First-principles data

harmonic transition-state theory on r2SCAN+rVV10//rev-vdW-DF2 gives the reaction HI* + O* → OH* + I* on Si-terminated hexagonal MoSi2(10-11) (remark: the same calculation in rev-vdW-DF2 missed its lab check on barriers; the surface itself rearranges) a lg(k_rev/s⁻¹) at 300 °C, site-normalised, unit coverages of -0.8.
harmonic transition-state theory on rev-vdW-DF2 gives the reaction Mo((CH3)3CN)(N(CH3)2)2* → Mo(N(CH3)2)2* + (CH3)3CN* on Mo(111) (remark: this method missed its lab check on barriers; a lower minimum than the products' lies just after the saddle) a lg(k_rev/s⁻¹) at 300 °C, site-normalised, unit coverages of 6.4.
harmonic transition-state theory on RPBE//rev-vdW-DF2 gives adsorbed Ta(C2H5)Cl4 + adsorbed H → adsorbed TaCl4 + adsorbed C2H6 on Al-terminated Al3Ta(110) (remark: the program warned about an electronic state) a lg(k_rev/s⁻¹) at 300 °C, site-normalised, unit coverages of -6.7.
harmonic transition-state theory on optB88-vdW//rev-vdW-DF2 predicts that the loss of one H atom from adsorbed SiHCl3 to the Co/Si-terminated CoSi2(110) surface, leaving SiCl3* and H* (remark: the same calculation in rev-vdW-DF2 missed its lab check on barriers; it probably has a faster way to split; no saddle was found on the path) has a lg(k_rev/s⁻¹) at 300 °C, site-normalised, unit coverages of 6.6 and a log10 of the fraction of gas-phase collisions with the surface that lead to reaction at 300 °C of 0.0.
harmonic transition-state theory on optB88-vdW//rev-vdW-DF2 predicts that the elementary step cyclo[CH(SiI3)CHCHCHCH]* → C5H5* + SiI3* on TiSi(210) (Si termination, cell axes b < c < a) (remark: the same calculation in rev-vdW-DF2 missed its lab check on barriers; an adsorbate has partly split; close to its periodic image, so may depend on the cell's size; a lower minimum than the products' lies just after the saddle) has a lg(k_rev/s⁻¹) at 300 °C, site-normalised, unit coverages of -3.9.
harmonic transition-state theory on RPBE//rev-vdW-DF2 gives the reaction AlH(CH3)2* → AlH(CH3)* + CH3* on Al-terminated θ-CuAl2(001) precovered with 21.9 Cu per nm² (1.46 nm² cell) (remark: the surface itself rearranges; a bond is so stretched that an adsorbate may be little more than its pieces; the layer rearranges into a lower form than its reference; an adsorbed state may be short-lived; the layer has a lower arrangement that the search missed; counts from the reactant's rearranged layer; the top may be too high, as its layer is in a higher form than the reactant's; the layer is metastable) a lg(k_rev/s⁻¹) at 300 °C, site-normalised, unit coverages of 10.9.
harmonic transition-state theory on rev-vdW-DF2 gives the reaction Al(C2H5)3* + RuCl2(CO)3* → Al(C2H5)3Cl* + RuCl(CO)3* on Al-terminated RuAl(100) (remark: this method missed its lab check on barriers; a pose with a barely broken bond is lower; only an estimate, as no saddle converged) a lg(k_rev/s⁻¹) at 300 °C, site-normalised, unit coverages of 5.8.
harmonic transition-state theory on optB88-vdW//rev-vdW-DF2 gives the reaction HI* + F* → HF* + I* on Ru(0001) (remark: the same calculation in rev-vdW-DF2 missed its lab check on barriers) a lg(k_rev/s⁻¹) at 300 °C, site-normalised, unit coverages of 0.1.
harmonic transition-state theory on rev-vdW-DF2 predicts that loss of one H from SiHOC(CH3)(CHC(CH3)(O))* to form SiOC(CH3)(CHC(CH3)(O))* and H* on mixed Ni/Si-terminated NiSi(111) (remark: this method missed its lab check on barriers; the surface itself rearranges; the saddle has no imaginary mode on a rigid slab; the saddle is mainly another motion than the bond's breaking) has a lg(k_rev/s⁻¹) at 300 °C, site-normalised, unit coverages of 4.4.
harmonic transition-state theory on RPBE//rev-vdW-DF2 predicts that MoO2(NH2)Br* decomposition to MoO2(NH)Br* + H* over Mo/N-terminated β-Mo2N(001) (remark: the program warned about an electronic state) has a lg(k_rev/s⁻¹) at 300 °C, site-normalised, unit coverages of 3.6.
harmonic transition-state theory on optB88-vdW//rev-vdW-DF2 gives the surface reaction CH3OH* + F* ⟶ CH3O* + HF* on the Rh(111) slab (remark: the same calculation in rev-vdW-DF2 missed its lab check on barriers) a lg(k_rev/s⁻¹) at 300 °C, site-normalised, unit coverages of 11.5.
harmonic transition-state theory on rev-vdW-DF2 gives the reaction NbCp(CO)4* → Nb(CO)4* + (Cp)* on Si-terminated NbSi2(10-12) (remark: this method missed its lab check on barriers; the surface itself rearranges; the barrier may be far too high, as the path may not begin at the reactant's lowest pose) a lg(k_rev/s⁻¹) at 300 °C, site-normalised, unit coverages of -2.9.
harmonic transition-state theory on RPBE//rev-vdW-DF2 predicts that the reaction cyclo[CH(SiH3)CHCHCHCH]* → (Cp)* + SiH3* on Si-terminated MnP-type RhSi(011) (axes b < a < c) (remark: it probably has a faster way to split; only an estimate, as no saddle converged) has a lg(k_rev/s⁻¹) at 300 °C, site-normalised, unit coverages of 3.0 and a log10 of the fraction of gas-phase collisions with the surface that lead to reaction at 300 °C of -7.9.
harmonic transition-state theory on RPBE//rev-vdW-DF2 gives the reaction CH3CH(CH3)CH3* → CH3CH(CH2)CH3* + H* on Al/Ir-terminated IrAl(110) a lg(k_rev/s⁻¹) at 300 °C, site-normalised, unit coverages of 7.3 and a log10 of the fraction of gas-phase collisions with the surface that lead to reaction at 300 °C of -12.1.
harmonic transition-state theory on optB88-vdW//rev-vdW-DF2 predicts that the reaction Al(CH3)2(Cp)* → Al(CH3)2* + (Cp)* on Al-terminated Al3Ti(110) (remark: the same calculation in rev-vdW-DF2 missed its lab check on barriers; a reactant or product has no intact minimum) has a lg(k_rev/s⁻¹) at 300 °C, site-normalised, unit coverages of 4.6.
harmonic transition-state theory on r2SCAN+rVV10//rev-vdW-DF2 gives SiH2Cl2* → SiHCl2* + H* on Si-terminated C54-TiSi2(111) with 10.3 Cl/nm² preadsorbed (supercell area of 1.36 nm²) (remark: the same calculation in rev-vdW-DF2 missed its lab check on clean surfaces' barriers; the surface itself rearranges; the layer rearranges into a higher form than its reference, and a lower one may exist; an adsorbed state may be short-lived; the layer rearranges into a lower form than its reference; the layer has a lower arrangement that the search missed; counts from the reactant's rearranged layer; the top may be too high, as its layer is in a higher form than the reactant's; may include a further rebuilding of the surface) a lg(k_rev/s⁻¹) at 300 °C, site-normalised, unit coverages of -2.5.
harmonic transition-state theory on RPBE//rev-vdW-DF2 predicts that the reaction SiH3OC(CH3)(CHC(CH3)(O))* → acac* + SiH3* on Ir(111) (acac: acetylacetonate) (remark: the path may rise further; the barrier may be far too high, as the path may not begin at the reactant's lowest pose; it probably has a faster way to split; only an estimate, as no saddle converged; further bonds break past the saddle) has a lg(k_rev/s⁻¹) at 300 °C, site-normalised, unit coverages of 6.5 and a log10 of the fraction of gas-phase collisions with the surface that lead to reaction at 300 °C of -9.8.
harmonic transition-state theory on rev-vdW-DF2 gives CHNH2 dissociation into NH2 and CH on the Si-terminated (011) surface of PtSi (lattice axes b < a < c) (remark: this method missed its lab check on barriers; the surface itself rearranges) a lg(k_rev/s⁻¹) at 300 °C, site-normalised, unit coverages of 1.0.
harmonic transition-state theory on RPBE//rev-vdW-DF2 predicts that the splitting of an adsorbed C2H6 molecule into 2 CH3 adspecies on Hf/N-terminated HfN(100) (remark: the program warned about an electronic state) has a lg(k_rev/s⁻¹) at 300 °C, site-normalised, unit coverages of -16.3 and a log10 of the fraction of gas-phase collisions with the surface that lead to reaction at 300 °C of -25.0.
harmonic transition-state theory on RPBE//rev-vdW-DF2 gives dissociation of adsorbed SiClF3 into SiF3* and Cl* on Si-terminated Mo3Si(110) a lg(k_rev/s⁻¹) at 300 °C, site-normalised, unit coverages of 2.0 and a log10 of the fraction of gas-phase collisions with the surface that lead to reaction at 300 °C of -11.7.
harmonic transition-state theory on rev-vdW-DF2 predicts that the elementary step Al(Me-amd)(CH3)2* → Al(CH3)2* + Me-amd* on the Al/Co-terminated CoAl (110) facet (Me-amd: N,N'-dimethylacetamidinate) (remark: this method missed its lab check on barriers; the barrier may be far too high, as the path may not begin at the reactant's lowest pose) has a lg(k_rev/s⁻¹) at 300 °C, site-normalised, unit coverages of 7.5 and a log10 of the fraction of gas-phase collisions with the surface that lead to reaction at 300 °C of 0.0.
harmonic transition-state theory on rev-vdW-DF2 predicts that adsorbed Si2H6 + adsorbed F → adsorbed SiH3SiH2 + adsorbed HF on Si-terminated Mo5Si3(110) (remark: this method missed its lab check on barriers; an earlier saddle may be higher; a reactant or product has no intact minimum) has a lg(k_rev/s⁻¹) at 300 °C, site-normalised, unit coverages of 6.6.
harmonic transition-state theory on r2SCAN+rVV10//rev-vdW-DF2 predicts that the loss of one I atom from adsorbed AlFI3 to the Al/Rh-terminated RhAl(110) surface, leaving AlFI2* and I* (remark: the same calculation in rev-vdW-DF2 missed its lab check on barriers; a bond is so stretched that an adsorbate may be little more than its pieces; the barrier may be too low, as DFT didn't follow the whole path) has a lg(k_rev/s⁻¹) at 300 °C, site-normalised, unit coverages of 5.1.
harmonic transition-state theory on RPBE//rev-vdW-DF2 gives the H-transfer step from adsorbed HCHO to the Cu(111) surface, HCHO* → HCO* + H* a lg(k_rev/s⁻¹) at 300 °C, site-normalised, unit coverages of 8.6 and a log10 of the fraction of gas-phase collisions with the surface that lead to reaction at 300 °C of -12.5.